Calculated properties

When Mo(CO)6 adsorbed on a full inhibitor layer of butyltrihydroxysilane (bound by Si(nBu)(OH)3 → SiC4H11O3* + ½ H2; 5.6 per nm²), less one molecule per cell, on bare TiN(100) slab (1.78 nm² cell) is calculated with rev-vdW-DF2//r2SCAN+rVV10 (remark: not checked against measurements; its electronic state is in doubt), the adsorption energy of the intact molecule, negative when bound is -0.51 eV.
When the reaction BuSH → SBu* + H* (by S-H scission; BuSH = butanethiol) on hydroxylated monoclinic HfO2(-111), with 2.3 terminal OH and 2.3 bridging OH per nm² (1.31 nm² cell) is calculated with optB88-vdW//r2SCAN+rVV10 (remark: not checked against measurements), the reaction energy to the adsorbed products, relative to the separated reactants is -1.14 eV.
When tetrakis(ethylmethylamido)hafnium adsorbed on chlorine-functionalized SiO2(101) in the α-cristobalite phase with 4.9 Cl per nm² (1.63 nm² cell, gas at 10 Pa) is calculated with transition-state theory on HSE06-D3(BJ)//r2SCAN+rVV10 (remark: not checked against measurements), the log10 of the equilibrium site occupancy (fraction of sites) by the intact molecule at 250 °C, neglecting reactions is -8.4.
When the reaction HfCp2Me2 → Hf(C5H5)2Me* + Me* (HfCp2Me2 = bis(cyclopentadienyl)dimethylhafnium) at a full inhibitor layer of butanethiol (bound by BuSH → C4H9S* + ½ H2; 6.1 per nm²) on clean W(110) surface (1.48 nm² cell, gas at 10 Pa) is calculated with transition-state theory on rev-vdW-DF2//r2SCAN+rVV10 (remark: not checked against measurements; a surface atom is drawn up, over an unknown barrier; from a constrained structure, not a true saddle; with estimated vibrations), the lg(k/s⁻¹) for the reaction starting from the adsorbed state, 250 °C is -69.5.
We ran transition-state theory on rev-vdW-DF2//r2SCAN+rVV10 on the reaction C10H23Si* + H2 → C10H24Si + H* at a full inhibitor layer of (dimethylamino)dimethyl(octyl)silane (bound by SiMe2(nOct)(NMe2) + H* → SiC10H23* + C2H7N; 2.7 per nm²) on amorphous Al2O3 with 7.2 OH/nm² (1.11 nm² cell, gas at 10 Pa) (remark: r2SCAN+rVV10 missed its lab check on layers' densities and losses; a lower path may exist; crowded by its periodic images; includes a surface proton's move; one patch of a glass that a learned potential made; other bonds change too; the loss may only thin the layer; the slab has a lower form; with estimated vibrations) and found that its log10 of the site-normalised net rate (s⁻¹) at 150 °C, parallel reactions not considered is -24.5, its log10 of the site-normalised net rate (s⁻¹) at 250 °C, parallel reactions not considered is -19.4, its log10 of the site-normalised net rate (s⁻¹) at 350 °C, parallel reactions not considered is -15.9 and its log10 of the site-normalised net rate (s⁻¹) at 450 °C, parallel reactions not considered is -13.4.
We ran transition-state theory on optB88-vdW//r2SCAN+rVV10 on the reaction [C8H17O3P]H* + Hf(NMe2)4 → [C8H17O3P]Hf(NMe2)3* + HNMe2 (Hf(NMe2)4 = tetrakis(dimethylamido)hafnium) at a full inhibitor layer of octylphosphonic acid (bound by OctPO3H2 + NH2* → PC8H18O3* + NH3; 4.3 per nm²), less one molecule per cell, on a-Si3N4 with 4.3 NH2/nm² and 4.3 NH/nm² (1.16 nm² cell, gas at 10 Pa) (remark: not checked against measurements; from a constrained structure, not a true saddle; its edge-sharing tetrahedra may be unusually reactive; one patch of a glass that a learned potential made; the reference layer relaxed to a lower form; the slab has a lower form; with estimated vibrations) and found that its log10 of the site-normalised net rate (s⁻¹) at 150 °C, parallel reactions not considered is -10.3, its log10 of the site-normalised net rate (s⁻¹) at 250 °C, parallel reactions not considered is -9.6 and its log10 of the site-normalised net rate (s⁻¹) at 350 °C, parallel reactions not considered is -9.1.
When the reaction Ru(EtCp)2 → C14H17Ru* + H* (by C-H scission; Ru(EtCp)2 = bis(ethylcyclopentadienyl)ruthenium) at a full inhibitor layer of benzenethiol (bound by PhSH → C6H5S* + ½ H2; 1.9 per nm²), less one molecule per cell, on clean Ru(0001) surface (1.57 nm² cell) is calculated with r2SCAN+rVV10 (remark: an unconfirmed saddle; the inhibitors move aside, over an unknown barrier), the C–H distance between the reacting atoms in the transition state is 1.43 Å, the H–Ru distance between the reacting atoms in the transition state is 1.71 Å and the C–Ru distance between the reacting atoms in the transition state is 2.10 Å.
When the initial uptake of tris(cyclopentadienyl)lanthanum with no inhibitor on bare TiN(100) substrate compared with an amorphous Si3N4 substrate exposing 4.3 NH2 and 4.3 NH sites per nm² (precursor at 10 Pa) is calculated with transition-state theory on r2SCAN+rVV10 (no better than guessing on published processes) (remark: this method missed its lab check on sticking probabilities; first steps on ideal surfaces, not a film's selectivity; one patch of a glass that a learned potential made; the limits are for a further step that takes 1 s or no time; the slab has a lower form; this approach missed its lab check on selectivity; uptake on TiN(100) may be too high), the lower end of the estimated range of log10 of the TiN(100) versus Si3N4 uptake-rate ratio at 150 °C is -2.3, the lower end of the estimated range of log10 of the TiN(100) versus Si3N4 uptake-rate ratio at 250 °C is -2.4, the lower end of the estimated range of log10 of the TiN(100) versus Si3N4 uptake-rate ratio at 350 °C is -2.1, the upper bound on log10(r_TiN(100)/r_Si3N4) at 150 °C is 0.0, the upper bound on log10(r_TiN(100)/r_Si3N4) at 250 °C is 0.4 and the upper bound on log10(r_TiN(100)/r_Si3N4) at 350 °C is 1.1.
When the reaction N-H* + MoO2Cl2 → N-MoOCl2(OH)* on theta-TaN(0001), NH-terminated, with NH filling all sites of the next N layer (0.89 nm² cell) is calculated with r2SCAN+rVV10, the H–O separation at the saddle point for the bond that forms is 1.04 Å, the Mo–N separation at the saddle point for the bond that forms is 3.09 Å, the N–H separation at the saddle point for the bond that breaks is 1.59 Å, the lower bound on the saddle-point imaginary frequency is 122 1/cm and the ZPE correction to the transition-state energy, relative to the separated reactants is -0.05 eV.
When bis(ethylcyclopentadienyl)ruthenium adsorbed on pristine NiSi(010) in the Pnma setting, where b is the smallest lattice parameter (1.13 nm² cell) is calculated with transition-state theory on r2SCAN+rVV10 (remark: not checked against measurements; crowded by its periodic images; the adsorbed molecule has a nearly broken bond; the slab has a lower form), the Arrhenius desorption activation energy of the intact molecule at 250 °C is 2.28 eV, the base-10 logarithm of the Arrhenius A factor for non-dissociative desorption in s⁻¹ at 250 °C is 18.6, the log10 k_des (k_des in s⁻¹) for desorption of the intact molecule at 150 °C is -8.6, the log10 k_des (k_des in s⁻¹) for desorption of the intact molecule at 250 °C is -3.4, the log10 k_des (k_des in s⁻¹) for desorption of the intact molecule at 350 °C is 0.1 and the log10 k_des (k_des in s⁻¹) for desorption of the intact molecule at 450 °C is 2.6.
When tricarbonyl(trimethylenemethane)ruthenium adsorbed on a full inhibitor layer of thiophene (bound by thiophene → C4H3S* + ½ H2; 4.7 per nm²), less one molecule per cell, on clean Cu(111) surface (1.48 nm² cell, gas at 10 Pa) is calculated with transition-state theory on optB88-vdW//r2SCAN+rVV10 (remark: not checked against measurements; the inhibitors move aside, over an unknown barrier; with estimated vibrations), the log10 of the equilibrium site occupancy (fraction of sites) by the intact molecule at 250 °C, neglecting reactions is -5.9.
We ran transition-state theory on optB88-vdW//r2SCAN+rVV10 on MoCl5 adsorbed on a full inhibitor layer of pyridine (bound by pyridine → C5H4N* + ½ H2; 4.2 per nm²), less one molecule per cell, on clean Pt(111) surface (1.67 nm² cell) (remark: not checked against measurements; the inhibitors move aside, over an unknown barrier; with estimated vibrations) and found that its Arrhenius desorption activation energy of the intact molecule at 400 °C is 1.68 eV, its log10 k_des (k_des in s⁻¹) for desorption of the intact molecule at 250 °C is 1.9, its log10 k_des (k_des in s⁻¹) for desorption of the intact molecule at 400 °C is 5.6 and its log10 k_des (k_des in s⁻¹) for desorption of the intact molecule at 550 °C is 7.9.
We ran r2SCAN+rVV10 on the reaction Si3H8 → SiH(SiH3)2* + H* on clean Ge(100)-p(2×2) with buckled dimers (1.28 nm² cell) and found that its Si–Ge bond length of the newly formed bond in the product is 2.39 Å and its H–Ge bond length of the newly formed bond in the product is 1.54 Å.
When MoF6 adsorbed on a full inhibitor layer of ethanol (bound by EtOH → C2H5O* + ½ H2; 5.9 per nm²) on bare Mo(110) (1.54 nm² cell, gas at 10 Pa) is calculated with transition-state theory on optB88-vdW//r2SCAN+rVV10 (remark: not checked against measurements; the adsorbed precursor is ionized, so this holds only at about one per cell; with estimated vibrations), the log10 of the equilibrium site occupancy (fraction of sites) by the intact molecule at 400 °C, neglecting reactions is 0.0.
When the reaction Si-H* + HfCl4 → Si-HfCl3* + HCl on Si(100)-2×1 fully covered by H–Si–Si–NH2 dimers with the same orientation along the row (1.18 nm² cell, gas at 10 Pa) is calculated with transition-state theory on rev-vdW-DF2//r2SCAN+rVV10 (remark: this method missed its lab check on sticking probabilities; with estimated vibrations), the lg(k/s⁻¹) for the reaction starting from the adsorbed state, 250 °C is -4.7.
When the initial uptake of dichlorobis(cyclopentadienyl)hafnium with no inhibitor on clean Co(0001) surface versus an a-SiO2 surface with 4.1 OH groups per nm² (precursor at 10 Pa) is calculated with transition-state theory on rev-vdW-DF2//r2SCAN+rVV10 (no better than guessing on published processes) (remark: this method missed its lab check on sticking probabilities; first steps on ideal surfaces, not a film's selectivity; one patch of a glass that a learned potential made; the reference surface relaxed to a lower form; the slab has a lower form; this approach missed its lab check on selectivity; uptake on Co(0001) may be too high; uptake on SiO2 may be too low), the log10 of the Co(0001)/SiO2 uptake rate ratio at 150 °C is 3.9, the log10 of the Co(0001)/SiO2 uptake rate ratio at 250 °C is 4.5 and the log10 of the Co(0001)/SiO2 uptake rate ratio at 350 °C is 4.9.
When the reaction Ru(PhEt)(Et-chd) → RuC8H12* + C8H10* (and then C8H10 leaves to the gas; Ru(PhEt)(Et-chd) = (1-ethyl-1,4-cyclohexadiene)(ethylbenzene)ruthenium) on amorphous Ta2O5 with 4.7 OH/nm² (1.27 nm² cell) is calculated with r2SCAN+rVV10 (remark: crowded by its periodic images; one patch of a glass that a learned potential made; the saddle may be that of another motion; the slab has a lower form), the Bader charge of the reacting O atom at the transition state is -1.21 e and the Bader charge of the reacting Ru atom at the transition state is 0.46 e.
We ran rev-vdW-DF2//r2SCAN+rVV10 on the reaction Ru(cymene)(chd) → C16H21Ru* + H* (by C-H scission; Ru(cymene)(chd) = (1,3-cyclohexadiene)(p-cymene)ruthenium) on amorphous MoO3 with an OH density of 4.1 nm⁻², as a model of native Mo oxide (1.46 nm² cell) (remark: not checked against measurements; its electronic state is in doubt; one patch of a glass that a learned potential made) and found that its E(adsorbed products) − E(separated reactants), with the surface annealed is -1.24 eV.
We ran r2SCAN+rVV10 on the reaction Ru(tmm)(CO)3 → Ru(tmm)(CO)2* + CO (Ru(tmm)(CO)3 = tricarbonyl(trimethylenemethane)ruthenium) on hydroxylated (0001) surface of hexagonal La2O3 with 10.0 OH groups per nm² (1.20 nm² cell) (remark: this method missed its lab check on barriers; a lower path may exist; includes a rearrangement of the surface; other bonds change too; the slab has a lower form; the surface has many forms, and lower ones may exist) and found that its activation barrier from the adsorbed state is 1.56 eV.
We ran optB88-vdW//r2SCAN+rVV10 on the reaction HfCp(NMe2)3 → C11H22HfN3* + H* (by C-H scission; HfCp(NMe2)3 = (cyclopentadienyl)tris(dimethylamido)hafnium) on bare TiC(100) (1.21 nm² cell) (remark: not checked against measurements) and found that its reaction energy to the adsorbed products, relative to the separated reactants is -1.19 eV.